crystal; space group; case; method; remark; result
O6 Ru1 Y3; R-3, rhombohedral; Cu_i^{0} defect, calculated in a cell of 40 atoms; GGA-PBEsol; -; maximum host-atom displacement Δr_max 0.227 Å
Ag1 Ti2(100) surface; I4/mmm, tetragonal; d_slab = 5.8 Å; BEEF-vdW; -; work function 3.75 eV
Mo1 Ni1 Si1; Pnma, orthorhombic; -; MVS; -; N(E) within ~0.4 eV of EF 0.677 states/eV per atom
Br1 Cl5 Cs2 Ge1(100) surface; I4mm, tetragonal; d_slab = 7.3 Å; HISS; -; theoretical minimum direct energy gap 4.058 eV
Ge1 Nb2 Sb2 Si1; P-4m2, tetragonal; -; optB86b-vdW; -; N(E) within ~0.4 eV of EF 0.247 states/eV per atom
As3 Ba1(010) surface; P21/c, monoclinic; d_slab = 15.7 Å; PBEsol+D3(BJ); doubtful: it includes the strain energy of another functional's geometry; specific surface energy 0.74 J/m²
PtSbSe; Pmn21; (010) surface, 20.7 Å film; r2SCAN+SOC; doubtful: it includes the strain energy of another functional's geometry; specific surface energy 1.26 J/m²
Ag1 Ga1 Mg2 S4; I-42m, tetragonal; -; TASK; -; hole conductivity effective mass (directional harmonic mean) 2.132 m0